{"compound": "I–H bond scission in adsorbed HI on Ru(0001) with an I precoverage of 5.9 × 10^14 cm⁻²", "system": "in-plane cell area 1.02 nm²", "method": "rev-vdW-DF2", "remark": "the saddle is mainly another motion than the bond's breaking", "breaking I-H bond distance at the TS [angstrom]": 1.73, "ν‡ (magnitude of the imaginary frequency, fixed slab) [cm⁻¹]": 582, "net adsorbate charge at the transition state from Bader analysis [e]": 0.01, "ZPE difference between transition state and initial state [eV]": -0.05}
{"compound": "elementary step HI* + O* → OH* + I* on IrAl(110) with mixed Al/Ir termination", "method": "rev-vdW-DF2", "breaking I-H bond distance at the TS [angstrom]": 1.66, "r(H···O) of the newly forming bond in the transition structure [angstrom]": 4.17, "ν‡ (magnitude of the imaginary frequency, fixed slab) [cm⁻¹]": 111, "net adsorbate charge at the transition state from Bader analysis [e]": -1.26, "ZPE difference between transition state and initial state [eV]": -0.01}
{"compound": "elementary step HI* + O* → OH* + I* on NiSi(111) with mixed Ni/Si termination", "method": "rev-vdW-DF2", "breaking I-H bond distance at the TS [angstrom]": 1.75, "r(H···O) of the newly forming bond in the transition structure [angstrom]": 1.48, "ν‡ (magnitude of the imaginary frequency, fixed slab) [cm⁻¹]": 112, "net adsorbate charge at the transition state from Bader analysis [e]": -1.55, "ZPE difference between transition state and initial state [eV]": -0.02}
{"compound": "the reaction HI* → H* + I* on Al/Co-terminated CoAl(110)", "method": "rev-vdW-DF2", "remark": "the saddle is mainly another motion than the bond's breaking", "breaking I-H bond distance at the TS [angstrom]": 1.69, "ν‡ (magnitude of the imaginary frequency, fixed slab) [cm⁻¹]": 67, "net adsorbate charge at the transition state from Bader analysis [e]": 0.05, "ZPE difference between transition state and initial state [eV]": -0.02}
{"compound": "HI(a) → H(a) + I(a) dissociation step on the Al/Sc-terminated Al3Sc(111) facet", "method": "rev-vdW-DF2", "remark": "the saddle is mainly another motion than the bond's breaking", "breaking I-H bond distance at the TS [angstrom]": 1.65, "ν‡ (magnitude of the imaginary frequency, fixed slab) [cm⁻¹]": 395, "net adsorbate charge at the transition state from Bader analysis [e]": -0.05, "ZPE difference between transition state and initial state [eV]": -0.02}
{"compound": "the reaction HI* + O* → OH* + I* on Al-terminated Al3Ti(110)", "method": "rev-vdW-DF2", "breaking I-H bond distance at the TS [angstrom]": 1.65, "r(H···O) of the newly forming bond in the transition structure [angstrom]": 2.32, "ν‡ (magnitude of the imaginary frequency, fixed slab) [cm⁻¹]": 251, "net adsorbate charge at the transition state from Bader analysis [e]": -1.69, "ZPE difference between transition state and initial state [eV]": -0.01}
{"compound": "reaction HI* + O* → OH* + I* on Mo(321)", "method": "rev-vdW-DF2", "breaking I-H bond distance at the TS [angstrom]": 1.72, "r(H···O) of the newly forming bond in the transition structure [angstrom]": 1.90, "ν‡ (magnitude of the imaginary frequency, fixed slab) [cm⁻¹]": 340, "net adsorbate charge at the transition state from Bader analysis [e]": -1.03, "ZPE difference between transition state and initial state [eV]": -0.01}
{"compound": "HI_ads + O_ads -> OH_ads + I_ads on t-WSi2(112) (Si-terminated)", "method": "rev-vdW-DF2", "remark": "the surface itself rearranges", "breaking I-H bond distance at the TS [angstrom]": 1.75, "r(H···O) of the newly forming bond in the transition structure [angstrom]": 1.50, "ν‡ (magnitude of the imaginary frequency, fixed slab) [cm⁻¹]": 74, "net adsorbate charge at the transition state from Bader analysis [e]": -1.58, "ZPE difference between transition state and initial state [eV]": -0.01}